{"compound": "4H-SiC", "space_group": "P63mc", "system": "Pt on Si's site, 4H polytype, charge +1, spin 1/2, on the hexagonal site of Si, about Cs symmetry, nucleus: C with 3 Si at 1.86 to 1.87 Å and 1 Pt at 2.07 Å, 2.07 Å from the atom with the most spin", "method": "HSE06", "smallest-magnitude principal value of the ¹³C hyperfine tensor [MHz]": 21.2, "intermediate-magnitude principal value of the ¹³C hyperfine tensor [MHz]": 21.2, "¹³C hyperfine principal value A_zz (largest in magnitude) [MHz]": 92.5, "core spin-polarisation contribution to the ¹³C Fermi contact term [MHz]": -26.9}